First-principles data

[MACE-MPA-0 (machine-learned potential)] AlIn2LuS6 (No. 146): bulk modulus K = 77 GPa